Calculated properties

| crystal | case | method | remark | lowest removal energy found among the sites, with any ligands supplied by the surface [eV] |
|---|---|---|---|---|
| Si(100)-(2×1) passivated with one H per dimer atom (two per dimer) at an adsorbed HF coverage of 2.5 per nm² | removal of one surface atom as SiF3(g), cell area 1.18 nm² | HSE06//r2SCAN+rVV10 | not checked against measurements; a rebuilt layer, which a real surface needn't reach; an upper bound | 2.45 |